Compound  Space group  Case  lab value  Theory  Result
Pt3Ag2Cu2  C2/m  -  -  EAM (force field)  lowest zone-center optical phonon frequency (negative if imaginary) 68.09 cm⁻¹
Zn4Pd2GaAl  P-6m2, no. 187  -  -  PET-OMat-S (machine-learned potential)  lowest zone-center optical phonon frequency (negative if imaginary) 48.94 cm⁻¹
Be2Zn2STe3  R3m, no. 160  -  -  PET-OMat-S (machine-learned potential)  lowest zone-center optical phonon frequency (negative if imaginary) 42.89 cm⁻¹
HfTiO4  P-421m  -1.6% biaxial strain in the (001) plane  HfTiO4 (orthorhombic, Pbcn): refractive index = 2.2 (film, at 550 nm, annealed, XPS Hf:Ti 0.38:0.62)  DFT (PBEsol)  lowest zone-center optical phonon frequency (negative if imaginary) 77.06 cm⁻¹; average ε_∞ 6.204; polarization-averaged long-wavelength refractive index 2.491; birefringence (n_e − n_o) 0.124
CrNi4Au3  I4/mmm  -  -  PET-OMat-S (machine-learned potential)  lowest zone-center optical phonon frequency (negative if imaginary) 78.20 cm⁻¹
Zn4SSe2Te  I-42m, no. 121  -  -  DFT (PBEsol)  lowest zone-center optical phonon frequency (negative if imaginary) 65.73 cm⁻¹
Ni7AuSn8  P-3m1, no. 164  -  -  DFT (PBEsol)  lowest zone-center optical phonon frequency (negative if imaginary) 57.27 cm⁻¹
MgB2Te4  I4/m, no. 87  -  -  DFT (PBEsol)  lowest zone-center optical phonon frequency (negative if imaginary) 66.63 cm⁻¹